DFT-PBEsol run on Pb₃SSe₂ (C2/c) finished: elastic Debye temperature = 212.7 K
DFT-r2SCAN run on Ta₅AlSi₂ (I4/mcm) finished: energy of formation = -0.6 eV/atom